{"compound": "4H-silicon carbide", "system": "Be_C defect, 4H polytype, charge +3, spin 1/2, on the quasi-cubic site of C, about C1 symmetry, nucleus: C with 4 Si at 1.85 to 1.89 Å, 1.85 Å from the atom with the most spin", "method": "DFT-HSE06", "¹³C hyperfine A-tensor eigenvalue closest to zero [MHz]": 14.9, "intermediate-magnitude principal value of the ¹³C hyperfine tensor [MHz]": 15.4, "largest-magnitude principal value of the ¹³C hyperfine tensor [MHz]": 27.5, "core-polarization correction to the ¹³C Fermi-contact hyperfine coupling [MHz]": -3.71}